First-principles data

At the GGA-PBE level, the (111) surface of Sr2FeH6 [Fm-3m] (17.2 Å film) (remark: doubtful) shows a slab thickness between the outermost nuclei of 14.88 Å and a shortest interatomic contact of 1.617 Å.
At the GGA-PBEsol level, the rhombohedral LaAlH6 (11-20) surface [No. 166] (16.1 Å film) shows a slab thickness between the outermost nuclei of 15.21 Å and a shortest interatomic contact of 1.704 Å.
At the GGA-PBEsol level, the δ-TiH2 (110) surface (9.3 Å film) shows a slab thickness between the outermost nuclei of 7.881 Å and a shortest interatomic contact of 1.781 Å.
At the GGA-PBEsol level, the trigonal H2Cd2O2BrCl (11-20) surface [No. 156] (3.7 Å film) shows a slab thickness between the outermost nuclei of 2.632 Å and a shortest interatomic contact of 0.977 Å.
At the GGA-PBEsol level, the monoclinic NaAgH2F4 (010) surface [No. 12] (3.5 Å film) shows a slab thickness between the outermost nuclei of 2.164 Å and a shortest interatomic contact of 1.075 Å.
According to GGA-PBEsol, the (100) surface of Mg3H2Cl4 [I4/mmm] (14.6 Å film) has a slab thickness between the outermost nuclei of 14.66 Å and a shortest interatomic contact of 1.785 Å.
According to GGA-PBEsol, the β-Ge3N4 (0001) surface [No. 176] (6.2 Å film) has a slab thickness between the outermost nuclei of 5.261 Å.
According to GGA-PBE, the orthorhombic LiAg3Pd2H4 (010) surface [No. 38] (6.9 Å film) has a slab thickness between the outermost nuclei of 5.284 Å and a shortest interatomic contact of 1.694 Å.
At the GGA-PBEsol level, the cubic CaH2 (110) surface [No. 225] (17.1 Å film) shows a slab thickness between the outermost nuclei of 15.28 Å and a shortest interatomic contact of 2.227 Å.
At the r²SCAN level, the trigonal CaGaGeH (11-20) surface [No. 156] (4.2 Å film) shows a slab thickness between the outermost nuclei of 4.203 Å and a shortest interatomic contact of 1.651 Å.
According to GGA-PBEsol, the tetragonal HfO2 (100) surface (3.6 Å film) has a slab thickness between the outermost nuclei of 1.896 Å.
According to GGA-PBE, the (001) surface of alpha-cristobalite SiO2 [P41212] (5.3 Å film) (remark: doubtful) has a slab thickness between the outermost nuclei of 4.467 Å.
According to GGA-PBE, the orthorhombic HInO2 (100) surface [No. 31] (11.7 Å film) has a slab thickness between the outermost nuclei of 10.38 Å and a shortest interatomic contact of 1.019 Å.